| compound | space group | case | method | result |
|---|---|---|---|---|
| 3C-silicon carbide | No. 216 | boron replacing carbon, 3C polytype, charge 0, spin 1/2, about C1 symmetry, nucleus: C with 4 Si at 1.88 to 1.90 Å, 3.12 Å from the atom with the most spin | hybrid DFT (HSE06) | isotropic ¹³C hyperfine coupling a 12.6 MHz; axial ¹³C hyperfine coupling b (A∥ = a + 2b) 6.61 MHz; net spin on the atom (in its Voronoi cell) 0.060 electrons; net s spin on the atom (in its PAW sphere) 0.003 electrons; net p spin on the atom (in its PAW sphere) 0.035 electrons |
| carbon | No. 227 | substitutional chlorine, charge -2, spin 1/2, about Cs symmetry, nucleus: C with 4 C at 1.53 to 1.55 Å, 2.34 Å from the atom with the most spin, mean of 2 alike | PBEsol on HSE06 geometries | isotropic ¹³C hyperfine coupling a 33.3 MHz; axial ¹³C hyperfine coupling b (A∥ = a + 2b) 2.09 MHz; net spin on the atom (in its Voronoi cell) 0.026 electrons |